First-principles data

r²SCAN gives IrRuYSi<sub>2</sub> (I-4m2) a mean atomic volume of 16.4 Å³ per atom.

PET-OMat-S (machine-learned potential) gives In<sub>3</sub>MoNb<sub>2</sub>Hf<sub>6</sub> (Cmmm) a mean atomic volume of 20.8 Å³ per atom.